Computed values

Q: What does r2SCAN+rVV10 give for Ti2CO2 [P-3m1, #164]?
A: The mass density is 4.30 g/cm^3, the energy relative to competing phases is 162 meV per atom and the cohesive energy (E_coh) is 6.94 eV atom⁻¹.

Task: estimate the DFT-r2SCAN result for CrRu2 [Cmcm, #63].
Answer: mass density 10.61 g/cm^3, energy relative to competing phases 117 meV per atom, cohesive energy (E_coh) 5.24 eV atom⁻¹ and electronic DOS g(EF) 1.00 per eV per atom

Task: estimate the r2SCAN+U result for ErNi2ScO5 [Cmcm, #63].
Answer: mass density 7.07 g/cm^3 and energy relative to competing phases 64 meV per atom

Q: What does r2SCAN+rVV10 give for Sc3TiMnP5 [P63/mmc, #194]?
A: The mass density is 3.76 g/cm^3, the energy relative to competing phases is 57 meV per atom, the cohesive energy (E_coh) is 5.23 eV atom⁻¹ and the electronic DOS g(EF) is 0.31 per eV per atom.